MgAl2O4 (space group Cmcm), +1.2% biaxial strain in the (001) plane; PET-MAD-S 1.6 (machine-learned potential); E(ε) − E(0): 3.389 meV atom⁻¹; direction-averaged in-plane stress σip (positive for tension): 5.189 GPa
Nb5P6Ta (space group Amm2), -1% biaxial strain in the (100) plane; PET-MAD-S 1.6 (machine-learned potential); E(ε) − E(0): 2.661 meV atom⁻¹; direction-averaged in-plane stress σip (positive for tension): -2.765 GPa
Fe3Ni5 (space group R-3m), +1.6% biaxial strain in the (0001) plane, other dimensions held; PET-OMat-S (machine-learned potential); E(ε) − E(0): 7.119 meV atom⁻¹; direction-averaged in-plane stress σip (positive for tension): 6.134 GPa
wurtzite-stannite Cu2HgGeS4 (space group Pmn21), +1.5% biaxial strain in the (010) plane; PBEsol; E(ε) − E(0): 3.388 meV atom⁻¹; direction-averaged in-plane stress σip (positive for tension): 1.883 GPa
As4In5P (space group Imm2), +1.5% biaxial strain in the (100) plane; PBEsol; E(ε) − E(0): 3.844 meV atom⁻¹; direction-averaged in-plane stress σip (positive for tension): 1.661 GPa
InPt2Y2 (space group P4/mbm), +3% biaxial strain in the (001) plane; HSE06; E(ε) − E(0): 20.67 meV atom⁻¹; direction-averaged in-plane stress σip (positive for tension): 4.861 GPa
MgLa3N (space group Pmmm), -3% biaxial strain in the (010) plane; PET-OMat-S (machine-learned potential); E(ε) − E(0): 11.83 meV atom⁻¹; direction-averaged in-plane stress σip (positive for tension): -2.242 GPa
AlAs3Ga3P (space group Pmm2), +3% uniaxial strain along [100]; PBEsol+D3(BJ); E(ε) − E(0): 6.770 meV atom⁻¹; applied uniaxial stress (σ > 0 for tension): 3.285 GPa
BGaP2 (space group P3m1), +1.6% biaxial strain in the (11-20) plane, other dimensions held; PET-MAD-S 1.6 (machine-learned potential); E(ε) − E(0): 7.553 meV atom⁻¹; direction-averaged in-plane stress σip (positive for tension): 4.578 GPa
O8TiZr3 (space group P-43m), -2.4% biaxial strain in the (001) plane; r2SCAN; E(ε) − E(0): 18.73 meV atom⁻¹; direction-averaged in-plane stress σip (positive for tension): -11.56 GPa
AuNi2Zn (space group I4/mmm), -1.5% biaxial strain in the (001) plane; PET-OMat-S (machine-learned potential); E(ε) − E(0): 1.963 meV atom⁻¹; direction-averaged in-plane stress σip (positive for tension): -1.516 GPa
BrIn (space group Cmcm), -4.5% biaxial strain in the (010) plane; PBEsol; E(ε) − E(0): 18.88 meV atom⁻¹; direction-averaged in-plane stress σip (positive for tension): -2.115 GPa
GaNi5P (space group P4/mmm), -1% biaxial strain in the (100) plane; PET-OMAD-S (machine-learned potential); E(ε) − E(0): 1.995 meV atom⁻¹; direction-averaged in-plane stress σip (positive for tension): -2.921 GPa
Ag3PS4 (space group I-42m), -1% biaxial strain in the (001) plane; PBEsol; E(ε) − E(0): 0.719 meV atom⁻¹; direction-averaged in-plane stress σip (positive for tension): -0.530 GPa
AsN5Sc6 (space group P31m), +1% biaxial strain in the (0001) plane; SOGGA; E(ε) − E(0): 0.581 meV atom⁻¹; direction-averaged in-plane stress σip (positive for tension): 0.539 GPa
SC16 AsGa, +0.8% biaxial strain in the (001) plane; r²SCANh; E(ε) − E(0): 1.266 meV atom⁻¹; direction-averaged in-plane stress σip (positive for tension): 1.167 GPa